First-principles data

compound; theory; valence band offset Ev(film) − Ev(substrate) [eV]; conduction band offset Ec(film) − Ec(substrate) [eV]
TiPtSn (100) [F-43m] on SnF3 (100) [Fm-3m]; r²SCAN+rVV10 with HSE06 band edges; 2.58; -0.187
LaCuO2 (01-12) [R-3m] on CaZnF4 (101) [I4_1/a]; r²SCAN+rVV10 with HSE06 band edges; 4.22; 0.212
R3m MoS2(0001) on F-43m SiC(110), fit 3; r²SCAN+rVV10 with HSE06 band edges; 1.10; 0.290
hafnium diselenide (0001) [P-3m1] on bismuth tetratitanate (20-1) [C2/c]; r²SCAN+rVV10 with HSE06 band edges; 0.833; -1.73